Simulation summary

With harmonic transition-state theory on rev-vdW-DF2, we obtain for bond scission in Mo(CO)5* to give Mo(CO)4* and CO* on a β-Mo2N(001) slab terminated by Mo and N atoms (remark: this method missed its lab check on barriers; a bond is so stretched that an adsorbate may be little more than its pieces; a ligand is bound by another atom than usual; only an estimate, as no saddle converged) a log10 of the reverse rate constant in s⁻¹ at 300 °C, per site at unit coverages of 11.0.
Calculations on a Zn atom (neighbours O at 1.93, 1.97 and 2.01 Å; H at 1.65 Å; nearest metal Zn at 2.77 Å; 1.65 Å from the defect) at interstitial H (charge -1; as H on metal; nearest metals Zn at 1.6 Å, Ga at 1.7 Å, Ga at 3.5 Å, In at 3.5 Å and In at 3.6 Å) in amorphous In-Ga-Zn-O (In:Ga:Zn = 1:1:2) with HSE06 ΔSCF on r²SCAN geometries (remark: not checked against measurements; a learned potential made the glass; usually not the lowest form at this charge; without the cell's charged background, about 0.2 eV higher per unit of positive charge) yield a Zn 2p core-level shift (CLS) from the mean Zn binding energy in the pristine film of -0.13 eV.